Simulation summary

Task: estimate the HSE06 on r²SCAN geometries result for amorphous indium gallium zinc oxide with an atomic ratio of In:Ga:Zn = 10:1:1 (undefected) (remark: such values missed their lab check; a learned potential made the glass).
Answer: mean size of the quadrupole coupling C_Q of ⁶⁷Zn (highest of 7 quenched samples) 27.8 MHz, scatter (1σ) of the mean size of the quadrupole coupling C_Q of ⁶⁷Zn (over 7 quenched samples) 4.1 MHz, mean size of the quadrupole coupling C_Q of ⁷¹Ga (mean over 7 quenched samples) 15.2 MHz, mean size of the quadrupole coupling C_Q of ⁷¹Ga (lowest of 7 quenched samples) 12.3 MHz, mean size of the quadrupole coupling C_Q of ⁷¹Ga (highest of 7 quenched samples) 17.7 MHz and scatter (1σ) of the mean size of the quadrupole coupling C_Q of ⁷¹Ga (over 7 quenched samples) 2.1 MHz